Calculated properties

When Ca2FeIrO6 (C2/m, monoclinic) is calculated with r2SCAN (remark: not the ground state), the D(E) averaged from about 0.4 eV below to about 0.4 eV above EF is 0.271 states/eV per atom, the degree of spin polarisation around EF is -61.57 % and the highest spin magnetic moment among all atomic sites is 3.951 μB.
When Ge3C2 (I-4m2, tetragonal) is calculated with LDA, the D(E) averaged from about 0.4 eV below to about 0.4 eV above EF is 0.101 states/eV per atom.
We ran HSE06 on Ni3Fe (P63/mmc) and found that its D(E) averaged from about 0.4 eV below to about 0.4 eV above EF is 0.289 states/eV per atom, its degree of spin polarisation around EF is -34.74 % and its highest spin magnetic moment among all atomic sites is 3.442 μB. Experiment gives Ni3Fe (Cu3Au type, Pm-3m) an ordered moment of 2.99 μB (for Fe, ordered state).
When a neutral Cu-on-In antisite in CuIn (P63/mmc) (24-atom cell) is calculated with EV93, the D(E) averaged from about 0.4 eV below to about 0.4 eV above EF is 0.350 states/eV per atom.
We ran HSE06 on As substituting for P in TiNi4P2 (P42/mnm) (1 in 8) and found that its D(E) averaged from about 0.4 eV below to about 0.4 eV above EF is 0.529 states/eV per atom.
We ran PBEsol on a neutral Ti vacancy (V_{Ti}) (site 2 of 2) in Ba3Ti4O9 (R-3m, rhombohedral) (supercell of 32 atoms) and found that its D(E) averaged from about 0.4 eV below to about 0.4 eV above EF is 0.349 states/eV per atom, its degree of spin polarisation around EF is 22.25 %, its net magnetic moment of the simulation cell (spin only) is 3.176 μB and its highest spin magnetic moment among all atomic sites is 0.452 μB.
We ran r²SCAN-L on a neutral Cu vacancy (V_{Cu}) (next to 4 Cu, 4 Mo and 4 Pt) in Mo3Pt2Cu3 (P-4m2, tetragonal) (supercell of 32 atoms) and found that its D(E) averaged from about 0.4 eV below to about 0.4 eV above EF is 0.679 states/eV per atom.
We ran r²SCAN+SOC on VMo4Ge3 (C2/c, monoclinic) and found that its D(E) averaged from about 0.4 eV below to about 0.4 eV above EF is 0.582 states/eV per atom.